Calculated properties

polar o-phase (Pca21) ZrO2 (101) film with 8 layers of metal ions and vacuum on both sides, polar axis c, at +3% biaxial strain, bare; r²SCAN+rVV10 (remark: not checked against measurements; it may have no barrier to the lower form; only metastable); mean metal–ligand bond distance ⟨d⟩ in metal layer 1 numbered from the positive polar face: 2.050 angstrom; mean metal–ligand bond distance ⟨d⟩ in metal layer 2 numbered from the positive polar face: 2.140 angstrom; mean metal–ligand bond distance ⟨d⟩ in metal layer 3 numbered from the positive polar face: 2.141 angstrom; mean metal–ligand bond distance ⟨d⟩ in metal layer 4 numbered from the positive polar face: 2.130 angstrom; mean metal–ligand bond distance ⟨d⟩ in metal layer 5 numbered from the positive polar face: 2.163 angstrom; mean metal–ligand bond distance ⟨d⟩ in metal layer 6 numbered from the positive polar face: 2.161 angstrom
unsupported 4-cation-layer Hf0.5Zr0.5O2 (110) slab cleaved from the tetragonal P42/nmc phase, indexed on a 3.6 × 3.6 × 5.2 Å cell, Hf and Zr in alternate planes, in-plane lattice relaxed, with areas as cut, bare, held to its symmetry; r²SCAN+rVV10 (remark: not checked against measurements; keeps its phase only while its symmetry is held); average bond distance in metal layer 1 counting inward from the surface (mean of top and bottom): 2.066 angstrom; average bond distance in metal layer 2 counting inward from the surface (mean of top and bottom): 2.141 angstrom
polar o-HfO2 (110) (bulk Pmn2_1, free-standing slab, 5 cation layers), indexed on a 3.4 × 5.1 × 3.8 Å cell, with 4 H2O taken up on each face per 47 Å² cell; r²SCAN+rVV10 (remark: not checked against measurements); average bond distance in metal layer 1 counting inward from the surface (mean of top and bottom): 2.124 angstrom; average bond distance in metal layer 2 counting inward from the surface (mean of top and bottom): 2.129 angstrom; average bond distance in metal layer 3 counting inward from the surface (mean of top and bottom): 2.127 angstrom